Calculated properties

gaseous MoO2(OH)2, name: dihydroxodioxomolybdenum by ωB97X-D3(BJ) -> smallest molybdenum–oxygen internuclear separation (central atom to ligand) 1.670 Å, longest center-to-ligand Mo–O distance 1.873 Å, smallest angle between two Mo–O bonds at the same Mo atom 109 deg, maximum O-Mo-O angle 110 deg
gaseous Mo(OAc)2⁺, quartet, cation of: bis(acetato)molybdenum by ωB97X-D3(BJ) -> smallest molybdenum–oxygen internuclear separation (central atom to ligand) 1.998 Å, longest center-to-ligand Mo–O distance 2.093 Å, smallest angle between two Mo–O bonds at the same Mo atom 64 deg, maximum O-Mo-O angle 177 deg
gaseous MoO2(OMe), name: methoxodioxomolybdenum by ωB97X-D3(BJ) -> smallest molybdenum–oxygen internuclear separation (central atom to ligand) 1.681 Å, longest center-to-ligand Mo–O distance 1.852 Å, smallest angle between two Mo–O bonds at the same Mo atom 113 deg, maximum O-Mo-O angle 119 deg